formula & symmetry & method & remark & result \\
\hline
Ni$_4$Fe$_5$Mn & Pmmm & r2SCAN meta-GGA & doubtful & shear modulus (VRH average) 56.46 GPa; VRH Young's modulus 152.8 GPa; Poisson's ratio ν$_H$ in the Hill approximation 0.353; isotropic aggregate V$_P$ 5.519 km s⁻¹; transverse elastic wave velocity in the polycrystal 2.630 km s⁻¹; θ$_D$^el 389.4 K \\
Ni$_3$CaSr & P3m1 & PET-OMat-S (machine-learned potential) & - & shear modulus (VRH average) 17.86 GPa; VRH Young's modulus 46.30 GPa; single-crystal elastic constant C11 116.0 GPa; single-crystal elastic constant C12 37.77 GPa; single-crystal elastic constant C13 7.49 GPa; single-crystal elastic constant C33 47.85 GPa \\
KHTe & P1 & GGA-PBEsol & doubtful: the k-mesh, or the interpolation on it, may be too coarse & shear modulus (VRH average) 4.65 GPa; VRH Young's modulus 12.65 GPa \\
GaNiTa & I4mm & PET-OMat-S (machine-learned potential) & - & shear modulus (VRH average) 61.69 GPa; VRH Young's modulus 165.8 GPa; single-crystal elastic constant C11 236.1 GPa; single-crystal elastic constant C12 139.2 GPa; single-crystal elastic constant C13 158.9 GPa; single-crystal elastic constant C33 204.4 GPa \\
Cr$_3$Hf$_3$As$_2$P & P$\bar{6}$ & MACE-MPA-0 (machine-learned potential) & doubtful: it relaxed to a cell whose proportions differ from the given one's by over 8% & shear modulus (VRH average) 69.70 GPa; VRH Young's modulus 181.9 GPa; highest phonon frequency at q = 0 for the cell used in the calculation 296.6 1/cm; ΔE$_{mix}$ vs. P$\bar{6}$2m HfCrP and P$\bar{6}$2m HfCrAs 31.03 meV/atom; Poisson's ratio ν$_H$ in the Hill approximation 0.305; isotropic aggregate V$_P$ 4.853 km s⁻¹ \\
B2 MoW & Pm-3m & SevenNet-0 (machine-learned potential) & - & shear modulus (VRH average) 16.44 GPa; VRH Young's modulus 48.38 GPa; mixing enthalpy (reference states: Mo and W, both in space group Im$\bar{3}$m) -25.43 meV/atom; Poisson's ratio ν$_H$ in the Hill approximation 0.471; isotropic aggregate V$_P$ 4.580 km s⁻¹; transverse elastic wave velocity in the polycrystal 1.066 km s⁻¹ \\
Sn$_4$PtIrSr$_2$ & Amm2 & SevenNet-l3i5 (machine-learned potential) & - & shear modulus (VRH average) 15.39 GPa; VRH Young's modulus 42.10 GPa; Poisson's ratio ν$_H$ in the Hill approximation 0.367; isotropic aggregate V$_P$ 2.939 km s⁻¹; transverse elastic wave velocity in the polycrystal 1.346 km s⁻¹; θ$_D$^el 153.7 K \\
K3Ag3SbAs & R3m & GGA-PBEsol & - & shear modulus (VRH average) 11.07 GPa; VRH Young's modulus 28.81 GPa; ΔE$_{mix}$ vs. R$\bar{3}$m K$_3$Ag$_3$Sb$_2$ and R$\bar{3}$m K$_3$Ag$_3$As$_2$ 3.973 meV/atom; Poisson's ratio ν$_H$ in the Hill approximation 0.302; isotropic aggregate V$_P$ 2.892 km s⁻¹; transverse elastic wave velocity in the polycrystal 1.541 km s⁻¹ \\
Pd3Ag4 & Immm & EAM (force field) & - & shear modulus (VRH average) 38.46 GPa; VRH Young's modulus 105.2 GPa; Poisson's ratio ν$_H$ in the Hill approximation 0.368; isotropic aggregate V$_P$ 4.053 km s⁻¹; transverse elastic wave velocity in the polycrystal 1.852 km s⁻¹; θ$_D$^el 247.2 K \\
SnSc$_8$Ge$_3$Se$_4$ & R$\bar{3}$m & PET-OMAD-S (machine-learned potential) & - & shear modulus (VRH average) 42.40 GPa; VRH Young's modulus 107.2 GPa; single-crystal elastic constant C11 119.6 GPa; single-crystal elastic constant C12 41.47 GPa; single-crystal elastic constant C13 59.00 GPa; single-crystal elastic constant C33 128.7 GPa \\
Pb$_2$SnSi$_3$C$_4$Ge$_2$ & P1 & PET-OMat-S (machine-learned potential) & - & shear modulus (VRH average) 34.82 GPa; VRH Young's modulus 91.72 GPa; highest phonon frequency at q = 0 for the cell used in the calculation 844.5 1/cm; ΔE$_{mix}$ vs. Cm Sn$_3$Si$_3$C$_4$Ge$_2$ and Cm Pb$_3$Si$_3$C$_4$Ge$_2$ -12.94 meV/atom; Poisson's ratio ν$_H$ in the Hill approximation 0.317; isotropic aggregate V$_P$ 4.533 km s⁻¹ \\
Al$_6$CoRu$_3$Fe$_2$ & Amm2 & PET-OMat-S (machine-learned potential) & - & shear modulus (VRH average) 79.50 GPa; VRH Young's modulus 208.1 GPa; highest phonon frequency at q = 0 for the cell used in the calculation 357.6 1/cm; ΔE$_{mix}$ vs. Cmmm Fe$_5$CoAl$_6$ and Cmmm Ru$_5$CoAl$_6$ -3.322 meV/atom; Poisson's ratio ν$_H$ in the Hill approximation 0.309; isotropic aggregate V$_P$ 6.466 km s⁻¹ \\
In$_4$Rh$_6$NbTi & I4/mmm & MACE-MPA-0 (machine-learned potential) & doubtful: it relaxed to a cell whose proportions differ from the given one's by over 8% & shear modulus (VRH average) 28.94 GPa; VRH Young's modulus 81.16 GPa; highest phonon frequency at q = 0 for the cell used in the calculation 183.6 1/cm; ΔE$_{mix}$ vs. P4/mmm TiRh$_3$In$_2$ and P4/mmm NbRh$_3$In$_2$ 11.63 meV/atom; Poisson's ratio ν$_H$ in the Hill approximation 0.402; isotropic aggregate V$_P$ 4.176 km s⁻¹ \\
ZnCuScMg & F$\bar{4}$3m & PET-OMat-S (machine-learned potential) & - & shear modulus (VRH average) 37.60 GPa; VRH Young's modulus 96.27 GPa; single-crystal elastic constant C11 99.80 GPa; single-crystal elastic constant C12 59.66 GPa; single-crystal elastic constant C44 57.16 GPa; Poisson's ratio ν$_H$ in the Hill approximation 0.280 \\
Pu$_4$As$_3$P & Pm$\bar{3}$m & SevenNet-0 (machine-learned potential) & - & shear modulus (VRH average) 32.49 GPa; VRH Young's modulus 84.97 GPa; highest phonon frequency at q = 0 for the cell used in the calculation 172.3 1/cm; ΔE$_{mix}$ vs. Fm$\bar{3}$m PuAs and Fm$\bar{3}$m PuP 35.74 meV/atom; Poisson's ratio ν$_H$ in the Hill approximation 0.308; isotropic aggregate V$_P$ 3.358 km s⁻¹ \\
HfTlS$_2$F & P2$_1$/m & SevenNet-l3i5 (machine-learned potential) & - & shear modulus (VRH average) 11.77 GPa; VRH Young's modulus 31.01 GPa; Poisson's ratio ν$_H$ in the Hill approximation 0.318; isotropic aggregate V$_P$ 2.637 km s⁻¹; transverse elastic wave velocity in the polycrystal 1.363 km s⁻¹; θ$_D$^el 156.6 K \\